r2SCAN gives GeNi6Si (P4/mmm) a reflectance at a wavelength of 450 nm of 52 %, a reflectance at a wavelength of 550 nm of 60 %, a reflectance at a wavelength of 633 nm of 63 % and a reflectance at a wavelength of 650 nm of 64 %.
r2SCAN gives VCrCo2 (P4/mmm) a reflectance at a wavelength of 450 nm of 59 %, a reflectance at a wavelength of 550 nm of 59 %, a reflectance at a wavelength of 633 nm of 57 % and a reflectance at a wavelength of 650 nm of 57 %.
r2SCAN predicts that ScZn2Ga (Cmcm) has a reflectance at a wavelength of 450 nm of 48 %, a reflectance at a wavelength of 550 nm of 52 %, a reflectance at a wavelength of 633 nm of 56 % and a reflectance at a wavelength of 650 nm of 57 %.
r2SCAN predicts that Ir4RhTa5 (P4/mmm) has a reflectance at a wavelength of 450 nm of 56 %, a reflectance at a wavelength of 550 nm of 51 %, a reflectance at a wavelength of 633 nm of 43 % and a reflectance at a wavelength of 650 nm of 42 %.
r2SCAN predicts that Cu2SSeTeZr (C2/m) has a reflectance at a wavelength of 450 nm of 37 %, a reflectance at a wavelength of 550 nm of 40 %, a reflectance at a wavelength of 633 nm of 41 % and a reflectance at a wavelength of 650 nm of 41 %.
r2SCAN gives Au6Ge4Sr (I-42m) a reflectance at a wavelength of 450 nm of 62 %, a reflectance at a wavelength of 550 nm of 63 %, a reflectance at a wavelength of 633 nm of 64 % and a reflectance at a wavelength of 650 nm of 64 %.
r2SCAN predicts that AlGa2Ti3 (Cmmm) has a reflectance at a wavelength of 450 nm of 48 %, a reflectance at a wavelength of 550 nm of 47 %, a reflectance at a wavelength of 633 nm of 49 % and a reflectance at a wavelength of 650 nm of 50 %.
r2SCAN gives CuNiZn (I4mm) a reflectance at a wavelength of 450 nm of 55 %, a reflectance at a wavelength of 550 nm of 58 %, a reflectance at a wavelength of 633 nm of 62 % and a reflectance at a wavelength of 650 nm of 63 %.